{"compound": "an adatom of Ga on free-standing monolayer 2H-MoTe2", "method": "r2SCAN+rVV10", "remark": "not checked against measurements", "binding energy of the free neutral atom to the sheet (positive if bound) [eV]": 1.40}
{"compound": "an adatom of H on free-standing monolayer WSi2N4", "method": "HSE06", "remark": "not checked against measurements", "binding energy of the free neutral atom to the sheet (positive if bound) [eV]": 0.44}
{"compound": "isolated Sn adatom on an unsupported 1T-HfS₂ monolayer", "method": "rev-vdW-DF2", "remark": "depends on the cell's size; a carrier spreads over the cell; not checked against measurements", "binding energy of the free neutral atom to the sheet (positive if bound) [eV]": 2.35}
{"compound": "free-standing InSe monolayer with an S adatom", "method": "r2SCAN+rVV10", "remark": "not checked against measurements", "binding energy of the free neutral atom to the sheet (positive if bound) [eV]": 1.83}
{"compound": "atomic titanium adsorbed on suspended monolayer 2H-WSe₂ subjected to 4% equibiaxial tension", "method": "rev-vdW-DF2", "remark": "depends on the cell's size; the same atoms are lower as another defect; not checked against measurements", "binding energy of the free neutral atom to the sheet (positive if bound) [eV]": 2.11}
{"compound": "substrate-free 1L h-BN with one adsorbed Cs atom", "method": "rev-vdW-DF2", "remark": "the electrons may not be bound; not checked against measurements", "binding energy of the free neutral atom to the sheet (positive if bound) [eV]": 0.26}
{"compound": "free-standing MoSi₂N₄ monolayer with an Mo adatom", "method": "rev-vdW-DF2", "remark": "not checked against measurements", "binding energy of the free neutral atom to the sheet (positive if bound) [eV]": 0.27}